* Cu (111), bare, reaction Ru(tmm)(CO)3 → Ru(tmm)(CO)2* + CO* (Ru(tmm)(CO)3 = tricarbonyl(trimethylenemethane)ruthenium) at a full inhibitor layer of diethyl sulfide (bound by Et2S → C4H9S* + ½ H2; 2.7 per nm²), less one molecule per cell,, 10 Pa gas pressure, 1.48 nm² cell: transition-state theory on optB88-vdW//r²SCAN+rVV10 (remark: not checked against measurements; the inhibitors move aside, over an unknown barrier; with estimated vibrations) log10(k_rev/s⁻¹) at 250 °C 4.5, log10(r_fwd / s⁻¹) per site at 250 °C, reverse reaction neglected -2.8